DFT results

Task: estimate the r2SCAN result for an O atom (bonded to 1 In, 1 Ga and 1 Zn; 2.89 Å from the defect) at interstitial H (charge +1; as a hydroxyl; nearest metals Zn at 2.4 Å, Ga at 2.5 Å, Ga at 2.6 Å, In at 2.8 Å and In at 3.0 Å) in low-density non-crystalline InGaZnO₄ (mass density 4.75 g/cm³) (remark: not checked against measurements; a learned potential made the glass; includes a lasting rearrangement of the glass; without the cell's charged background, about 0.2 eV higher per unit of positive charge; with the core hole its sign may differ).
Answer: initial-state ΔBE(O 1s) vs. the O mean in the defect-free film 0.21 eV and initial-state O 1s core-level binding energy shift relative to the same atom in the defect-free structure 0.11 eV